Calculated properties

| Crystal | Symmetry | Case | Theory | Remark | Axial ⁹¹Zr hyperfine coupling b (A∥ = a + 2b) [MHz] |
|---|---|---|---|---|---|
| cubic yttrium oxide | Ia-3 | pair made of Ca replacing Y and Zr replacing Y (Ca_{Y}–Zr_{Y}), charge +1, spin 1/2, on the Y site with 6 O at a mean 2.28 Å and the Y site with 6 O at a mean 2.28 Å, about C1 symmetry, nucleus: Zr with 6 O at 2.07 to 2.22 Å, part of the defect, 5.59 Å from the atom with the most spin | r2SCAN on HSE06 geometries | the isotropic part lacks core polarization; in a test radical the isotropic part was over 25% off the all-electron value | -0.03 |